Calculated properties

HSE predicts that a complex of a nitrogen-on-oxygen substitution and a nitrogen-on-oxygen substitution in o-hafnium oxide [Pca2$_1$] (lowest formation energy configuration for each q) (remark: the spin is unsure; not checked against measurements) has a lowest of the three principal elastic dipole components, charge +2, Fermi level pinned to the VBM (positive = lattice dilation) of 5.0 eV, a median eigenvalue of P$_{ij}$ for q = +2 and E$_F$ = E$_v$ (positive = lattice expansion) of 9.9 eV and a largest principal elastic dipole component, q = +2, Fermi level referenced to and set at the VBM (positive sign for lattice dilation) of 17.5 eV.